{"compound": "underdense amorphous InGaZnO4 of density 4.75 g/cm³", "system": "Zn atom (neighbours O at 1.95, 1.97, 1.98 and 2.03 Å; nearest metal Zn at 3.04 Å), defect-free quenched configuration #3", "method": "HSE06 ΔSCF on r2SCAN geometries", "remark": "not checked against measurements; a learned potential made the glass", "Zn 2p core-level binding energy shift relative to the Zn average in the defect-free film [eV]": -0.04}